We ran DFT (r2SCAN) on YPdAl (space group Pbcm) and found that its mean Bader basin volume (Y) is 16.3 Å³, its mean Bader basin volume (Pd) is 28.2 Å³ and its mean Bader basin volume (Al) is 15.3 Å³. We ran DFT (r2SCAN) on LiSi2Th2 (space group P4/mbm) and found that its volume is 23.4 Å³ per atom.